Relaxed structures from a DFT study of these cases:
- Nb in place of one Ru atom in the top plane of the Al/Ru-terminated RuAl(110) surface
- Nb in place of one Ru atom 2.1 Å below the Al/Ru-terminated RuAl(110) surface
- Nb in place of one Ru atom 4.2 Å below the Al/Ru-terminated RuAl(110) surface

They can include metastable forms, forms that only their symmetry keeps from distorting, and reference structures, such as a clean host or a free molecule. Many lattices were held, and may come from another functional. Learned potentials proposed many of the starting structures, and made any amorphous part.

A slab (36 Al, 1 Nb and 35 Ru atoms), relaxed in rev-vdW-DF2 with the first 24 atoms held:
72
Lattice="8.9748 0 0 -2.9916 8.4615 0 0 0 24.1" pbc="T T F"
Ru 4.487 0 5.5
Al 1.994 0.705 5.5
Ru -0.499 1.41 5.5
Al 5.983 2.115 5.5
Ru 3.49 2.821 5.5
Al 0.997 3.526 5.5
Ru -1.496 4.231 5.5
Al 4.986 4.936 5.5
Ru 2.493 5.641 5.5
Al 0 6.346 5.5
Ru -2.493 7.051 5.5
Al 3.989 7.756 5.5
Al 0 0 7.615
Ru 6.482 0.705 7.615
Al 3.989 1.41 7.615
Ru 1.496 2.115 7.615
Al -0.997 2.821 7.615
Ru 5.485 3.526 7.615
Al 2.992 4.231 7.615
Ru 0.499 4.936 7.615
Al -1.994 5.641 7.615
Ru 4.487 6.346 7.615
Al 1.994 7.051 7.615
Ru -0.499 7.756 7.615
Al 1.995 0.706 9.66
Ru -0.5 1.417 9.729
Al 5.98 2.118 9.718
Ru 3.489 2.827 9.724
Al 0.993 3.542 9.71
Ru 7.475 4.229 9.733
Al 4.986 4.937 9.707
Ru 2.498 5.644 9.733
Al 0.004 6.331 9.71
Ru -2.491 7.046 9.724
Al 3.992 7.754 9.719
Ru 1.498 8.456 9.729
Ru 6.482 0.706 11.823
Ru 1.507 2.073 11.765
Ru 5.487 3.552 11.841
Ru 0.498 4.936 11.849
Ru 4.486 6.322 11.842
Ru -0.508 7.802 11.765
Al 4.011 1.428 11.855
Al 7.97 2.83 11.864
Al 2.982 4.233 11.866
Al -1.984 5.641 11.866
Al 2.002 7.042 11.865
Al 5.962 8.446 11.855
Al 1.054 3.362 13.778
Al -0.056 6.511 13.776
Al 1.994 0.706 13.946
Al 5.996 2.131 13.921
Al 3.976 7.742 13.921
Ru 4.498 0.01 13.953
Ru 8.466 1.401 13.953
Ru 3.507 2.831 13.964
Al 4.986 4.936 13.984
Ru 6.466 7.042 13.963
Ru -1.331 4.294 14.164
Ru 2.327 5.578 14.166
Nb 0.5 4.939 15.878
Ru 6.484 0.706 16.043
Al 0.029 0.013 16.079
Al 3.961 1.395 16.078
Ru 1.478 2.241 16.051
Ru 5.568 3.466 16.056
Ru 4.404 6.402 16.056
Ru -0.48 7.628 16.051
Al 7.961 2.641 16.153
Al 3.204 4.152 16.172
Al 6.768 5.716 16.17
Al 2.015 7.235 16.156

A slab (36 Al, 1 Nb and 35 Ru atoms), relaxed in rev-vdW-DF2 with the first 24 atoms held:
72
Lattice="8.9748 0 0 -2.9916 8.4615 0 0 0 24.1" pbc="T T F"
Ru 4.487 0 5.5
Al 1.994 0.705 5.5
Ru -0.499 1.41 5.5
Al 5.983 2.115 5.5
Ru 3.49 2.821 5.5
Al 0.997 3.526 5.5
Ru -1.496 4.231 5.5
Al 4.986 4.936 5.5
Ru 2.493 5.641 5.5
Al 0 6.346 5.5
Ru -2.493 7.051 5.5
Al 3.989 7.756 5.5
Al 0 0 7.615
Ru 6.482 0.705 7.615
Al 3.989 1.41 7.615
Ru 1.496 2.115 7.615
Al -0.997 2.821 7.615
Ru 5.485 3.526 7.615
Al 2.992 4.231 7.615
Ru 0.499 4.936 7.615
Al -1.994 5.641 7.615
Ru 4.487 6.346 7.615
Al 1.994 7.051 7.615
Ru -0.499 7.756 7.615
Ru 4.485 0.012 9.723
Al 1.989 0.699 9.709
Ru -0.499 1.41 9.716
Al 5.988 2.121 9.709
Ru 3.492 2.808 9.723
Al 0.997 3.533 9.718
Ru -1.496 4.237 9.715
Al 4.98 4.937 9.718
Ru 2.493 5.641 9.722
Al 0.006 6.345 9.718
Ru 6.482 7.045 9.714
Al 3.989 7.749 9.718
Ru 6.473 0.712 11.818
Ru 1.504 2.108 11.818
Al -0.995 2.823 11.821
Ru 5.483 3.519 11.826
Al 2.999 4.208 11.806
Al -1.995 5.641 11.834
Al 1.986 7.074 11.807
Ru -0.497 7.763 11.826
Al 5.981 8.459 11.821
Al 3.988 1.41 11.9
Ru 0.53 4.95 11.877
Ru 4.455 6.332 11.877
Al 2.008 0.701 13.937
Ru -0.499 1.41 13.929
Al 5.969 2.12 13.937
Al 0.954 3.4 13.916
Ru -1.438 4.227 13.945
Al 5.131 4.87 13.927
Al -0.146 6.413 13.926
Ru 6.423 7.055 13.945
Al 4.03 7.882 13.916
Ru 3.453 2.932 13.994
Ru 1.531 8.352 13.993
Nb 2.493 5.64 14.312
Ru 0.731 5.026 15.931
Ru 4.253 6.257 15.931
Ru 6.5 0.762 16.05
Al 6.979 5.641 16.029
Al 3.988 1.411 16.085
Ru 1.476 2.06 16.05
Al -0.944 2.858 16.055
Ru 5.534 3.514 16.065
Ru -0.551 7.769 16.065
Al 5.928 8.424 16.055
Al 3.074 3.964 16.475
Al 1.909 7.319 16.472

A slab (36 Al, 1 Nb and 35 Ru atoms), relaxed in rev-vdW-DF2 with the first 24 atoms held:
72
Lattice="8.9748 0 0 -2.9916 8.4615 0 0 0 24.1" pbc="T T F"
Ru 4.487 0 5.5
Al 1.994 0.705 5.5
Ru -0.499 1.41 5.5
Al 5.983 2.115 5.5
Ru 3.49 2.821 5.5
Al 0.997 3.526 5.5
Ru -1.496 4.231 5.5
Al 4.986 4.936 5.5
Ru 2.493 5.641 5.5
Al 0 6.346 5.5
Ru -2.493 7.051 5.5
Al 3.989 7.756 5.5
Al 0 0 7.615
Ru 6.482 0.705 7.615
Al 3.989 1.41 7.615
Ru 1.496 2.115 7.615
Al -0.997 2.821 7.615
Ru 5.485 3.526 7.615
Al 2.992 4.231 7.615
Ru 0.499 4.936 7.615
Al -1.994 5.641 7.615
Ru 4.487 6.346 7.615
Al 1.994 7.051 7.615
Ru -0.499 7.756 7.615
Al 5.967 2.161 9.643
Al 4.005 7.711 9.642
Al 1.995 0.705 9.719
Ru 3.488 2.831 9.719
Al 0.989 3.522 9.713
Ru 7.473 4.242 9.718
Ru 2.499 5.63 9.718
Al 0.008 6.349 9.713
Ru 6.484 7.04 9.72
Ru 4.544 0.021 9.791
Ru 8.42 1.389 9.792
Al 4.986 4.936 9.758
Al 3.829 1.465 11.834
Ru 1.452 2.132 11.849
Al -0.939 2.953 11.835
Al 1.936 6.919 11.835
Ru -0.454 7.74 11.849
Al -2.83 8.407 11.834
Ru 5.525 3.401 11.871
Al 3.01 4.234 11.856
Ru 0.499 4.936 11.858
Al 6.963 5.638 11.856
Ru 4.447 6.473 11.871
Nb 6.483 0.704 12.017
Ru 4.644 0.059 13.845
Ru 8.321 1.351 13.844
Al 1.995 0.705 13.956
Ru 3.474 2.825 13.971
Al 0.976 3.493 13.979
Ru -1.486 4.252 13.972
Al 4.987 4.936 13.986
Ru 2.485 5.62 13.972
Al 0.021 6.378 13.979
Ru -2.476 7.048 13.971
Al 5.931 2.28 14.174
Al 4.042 7.592 14.176
Ru 6.484 0.706 16.09
Al 3.999 1.434 16.083
Ru 1.475 2.078 16.059
Al -0.993 2.824 16.088
Al 2.954 4.196 16.094
Ru 0.501 4.936 16.063
Al -1.952 5.677 16.094
Al 1.994 7.049 16.089
Ru -0.475 7.794 16.059
Al 5.978 8.439 16.084
Ru 5.479 3.596 16.178
Ru 4.497 6.276 16.179
